Within r²SCAN, LaOs2Al2B [P4/mmm] is found to have a density of states within about 0.2 eV of the Fermi level of 0.324 states/eV per atom, a shear modulus (Hill average) of 109.2 GPa, a Young's modulus (Hill average) of 266.1 GPa, an elastic constant C11 of 391.1 GPa, an elastic constant C12 of 98.73 GPa and an elastic constant C13 of 57.44 GPa.
Within GGA-PBEsol, ZrTiGe [P-62m] is found to have a density of states within about 0.2 eV of the Fermi level of 0.631 states/eV per atom, a shear modulus (Hill average) of 84.39 GPa, a Young's modulus (Hill average) of 211.2 GPa, an elastic constant C11 of 255.5 GPa, an elastic constant C12 of 77.00 GPa and an elastic constant C13 of 103.7 GPa.
NbW4Mo [C2/m] ([010] axis strained uniaxially by +3%) was studied in vdW-DF2, where its density of states within about 0.2 eV of the Fermi level equals 0.438 states/eV per atom, its energy relative to the unstrained cell equals 12.96 meV/atom and its uniaxial stress, positive in tension equals 8.035 GPa.
Ag2CuGeTe4 [I-42m] was studied in BEEF-vdW, where its density of states within about 0.2 eV of the Fermi level equals 0.540 states/eV per atom.
Within GGA-PBEsol, ε-Co3N (biaxially strained by -2.25% in the (11-20) plane) is found to have a density of states within about 0.2 eV of the Fermi level of 1.200 states/eV per atom, a spin polarisation near the Fermi level of -39.25 %, a largest spin moment on one atom of 0.805 μB, an energy relative to the unstrained cell of 11.70 meV/atom and a mean in-plane stress, positive in tension of -9.256 GPa.
Within GGA-PBEsol, YMn2SiP [I4mm] is found to have a density of states within about 0.2 eV of the Fermi level of 0.614 states/eV per atom, a spin polarisation near the Fermi level of -29.02 %, a shear modulus (Hill average) of 88.91 GPa, a Young's modulus (Hill average) of 224.6 GPa, an elastic constant C11 of 251.2 GPa and an elastic constant C12 of 133.1 GPa.
Ni3CuSi2 [P6/mmm] was studied in r²SCAN, where its density of states within about 0.2 eV of the Fermi level equals 0.461 states/eV per atom, its Drude plasma energy (mean over directions) equals 5.343 eV, its Drude plasma energy (in the basal plane) equals 3.922 eV, its Drude plasma energy (along c) equals 7.408 eV, its resistivity times mean free path, ρλ (mean over directions) equals 11.18 10⁻¹⁶ Ω m² and its resistivity times mean free path, ρλ (in the basal plane) equals 16.57 10⁻¹⁶ Ω m².
Mo3Rh2Co [P-6m2] (external pressure of 2 GPa) was studied in GGA-PBEsol, where its density of states within about 0.2 eV of the Fermi level equals 0.946 states/eV per atom, its spin polarisation near the Fermi level equals -9.26 % and its largest spin moment on one atom equals 0.432 μB.
Within HSE06, Sn3Ge2C [I-4m2] is found to have a density of states within about 0.2 eV of the Fermi level of 0.048 states/eV per atom.
Hf3TiIr4 [Imm2] (-1.5% biaxial strain in the (100) plane, other dimensions held) was studied in r²SCAN, where its density of states within about 0.2 eV of the Fermi level equals 0.604 states/eV per atom, its energy relative to the unstrained cell equals 12.75 meV/atom and its mean in-plane stress, positive in tension equals -8.396 GPa.
Within HSE06, TiNbAu [P4/nmm] (external pressure of 4 GPa) is found to have a density of states within about 0.2 eV of the Fermi level of 0.689 states/eV per atom.
Within TM, RuCuAl6 [Fm-3m] (remark: doubtful) is found to have a density of states within about 0.2 eV of the Fermi level of 0.403 states/eV per atom.